DFT results

Zr8C4O (space group P-4m2), neutral missing C atom (VC) (site 3 of 3), 26-atom host supercell, chemical potentials taken from the elemental phases
functional: DFT (PBEsol)
ΔEf: 2.40 eV

Ta2TiPt2Se10 (space group P1), neutral Se interstitial, 30-atom cell, from the pure elements
functional: MACE-MPA-0 (machine-learned potential)
remark: doubtful: it includes the strain energy of another functional's geometry
ΔEf: 2.08 eV

TaZr2Ge2 (space group P4/mbm), neutral missing Zr atom (VZr), 40-atom host supercell, chemical potentials taken from the elemental phases
functional: r2SCAN+D3(BJ)
ΔEf: 4.41 eV

In2Ba3O5Se (space group P4/mmm), neutral Ba self-interstitial (Ba_i), 33-atom host supercell, chemical potentials taken from the elemental phases
functional: r2SCAN meta-GGA
ΔEf: 4.30 eV

SnIn3 (space group Pm-3m), neutral Sn antisite on the In site (SnIn), In-rich case, periodic cell with 32 atoms
functional: DFT (PBEsol)
remark: doubtful
ΔEf: -0.16 eV

TiTa4NbC6 (space group P3m1), neutral Ta-on-Nb antisite, 48-atom cell, from the pure elements
functional: DFT (PBEsol)
ΔEf: -0.15 eV

ZnHgSSe (space group Pm), neutral S antisite on the Se site (SSe) (next to 3 Hg and 1 Zn), 32-atom host supercell, chemical potentials taken from the elemental phases
functional: DFT (PBEsol)
ΔEf: -0.18 eV

In2ZnPdPt2Hf3 (space group Cm), neutral Zn antisite on the Hf site (ZnHf) (13-fold site), 27-atom host supercell, chemical potentials taken from the elemental phases
functional: MACE-MPA-0 (machine-learned potential)
remark: doubtful: a label or description may not fit the structure that was computed
ΔEf: 1.33 eV

Pd3Ca2Sb4 (space group I4/mmm), neutral Pd self-interstitial (Pd_i), 36-atom host supercell, chemical potentials taken from the elemental phases
functional: r2SCAN meta-GGA
ΔEf: 0.13 eV

SnZrCa2N4 (space group P2/m), neutral missing Ca atom (VCa) (site 1 of 2), 32-atom host supercell, chemical potentials taken from the elemental phases
functional: DFT (PBEsol)
ΔEf: 5.89 eV

FeVTa6 (space group I4/mmm), neutral missing Fe atom (Va_Fe), 32-atom host supercell, chemical potentials taken from the elemental phases
functional: MS1
remark: doubtful: it includes the strain energy of another functional's geometry
ΔEf: 3.32 eV

Al3Sc4N7 (space group Cm), neutral missing N atom (VN) (site 5 of 7), 42-atom host supercell, chemical potentials taken from the elemental phases
functional: r2SCAN meta-GGA
ΔEf: 4.24 eV

BiBa2KO (space group P4/mmm), neutral missing K atom (VK), 40-atom host supercell, chemical potentials taken from the elemental phases
functional: r2SCAN meta-GGA
ΔEf: 1.62 eV

InSc5Y2N8 (space group P4/mmm), neutral missing Y atom (VY) (site 2 of 2), 32-atom host supercell, chemical potentials taken from the elemental phases
functional: DFT (PBEsol)
ΔEf: 9.07 eV

Zn5Hg3S3Se5 (space group P3m1), neutral Se antisite on the Zn site (SeZn) (site 4 of 5), 48-atom host supercell, chemical potentials taken from the elemental phases
functional: DFT (PBEsol)
ΔEf: 2.73 eV

ordered W0.2Mo0.8N (space group P-6m2), neutral missing Mo atom (VMo) (site 1 of 2), 40-atom host supercell, chemical potentials taken from the elemental phases
functional: PET-MAD-S 1.6 (machine-learned potential)
ΔEf: -0.76 eV